Simulation summary

crystal  symmetry  system  theory  remark  result
K2VNbO6  Fm-3m  -  SCAN  -  calculated Eg 0.79 eV
La2BiAl3O9  P-3m1  -  DFT (PBE)  -  VRH shear modulus G 120.3 GPa; E_VRH 298.1 GPa; c11 367.7 GPa; c12 109.9 GPa; c13 92.91 GPa
Ga1 O3 Sc1  R32, no. 155  +2.4% equibiaxial strain in (0001), other strain components zero  DFT (PBE)  -  energy difference ΔE with respect to the unstrained lattice 17.31 meV/atom; mean in-plane stress (negative in compression) 9.975 GPa
Mo1 S4 V1  -  freestanding sheet  DFT (PBE)  -  vacuum work function 5.93 eV
Hf1 O9 Sr3 Zr2  P4/mmm, no. 123  uniaxial strain ∥ [001]: -1%  revTPSS  doubtful  hole eff. mass (directional harmonic avg.) 1.222 m_e
As3 I3 P2 Ti2  Cm, no. 8  -  r2SCAN meta-GGA  -  density of states N(E) averaged over approximately EF ± 0.2 eV 0.349 states/eV per atom
Ba3 O2 Te1  I4/mmm, no. 139  -  PW91  -  calculated direct band gap 1.498 eV
MgZnFe2F10  C2  -  PBE0  not the ground state  calculated Eg 5.24 eV
K1 La1 Nb2 O6  P4/mmm, no. 123  -  SevenNet-l3i5 (machine-learned potential)  -  compression modulus 167 GPa
O3 Pb1 Zr1  Amm2, no. 38  -  HSE06@PBE  -  calculated direct band gap 3.950 eV
Al2 Pd1 Sn2  P-3m1, no. 164  -  DFT (PBE)  -  calculated Eg 0.00 eV
In4B3P7  R3m  -  PBE+D3(BJ)  doubtful: it includes the strain energy of another functional's geometry  formation energy 0.12 eV per atom
Ta3Nb4VC4  P3m1  -  MACE-MPA-0 (machine-learned potential)  -  formation energy -0.56 eV per atom
Sr2In2AlPb  P3m1  -  optB88-vdW  -  density of states N(E) averaged over approximately EF ± 0.2 eV 0.563 states/eV per atom
Bi2 Te3  -  freestanding sheet  r2SCAN meta-GGA  -  average nearest-neighbour interatomic distance 3.106 Å; separation of the outermost nuclei along the surface normal 7.539 Å; lattice parameter a 4.405 Å; mean radius of the first coordination shell around the tellurium site 3.169 Å
Bi1 Cl6 Cs2 In1  P4/mmm, no. 123  -  DFT (PBEsol)  -  formation energy -1.39 eV per atom